DFT results

Formula & Space group & Case & Theory & Calculated HOMO-LUMO gap [eV] \\
\hline
SnGe7 & P-4m2 & neutral Ge vacancy (site 2 of 4), 32-atom cell & SG4 & 0.000 \\
orthorhombic SnPb$_3$Se$_4$ & Cmmm & Na substitutional on Pb (Na$_{\mathrm{Pb}}$) (site 1 of 2), substituted fraction x = 1/12 & DFT (PBEsol) & 0.000 \\
Sn$_2$O$_3$ & - & P substitutional on Sn (P$_{\mathrm{Sn}}$) (6-fold site) in a sheet, substituted fraction x = 1/12 & HSE06 hybrid DFT & 0.000 \\
trigonal Sn$_3$ZrS$_6$Se$_2$ & P3m1 & P substitutional on S (P$_{\mathrm{S}}$) (site 4 of 6), substituted fraction x = 1/18 & DFT-LDA & 0.000 \\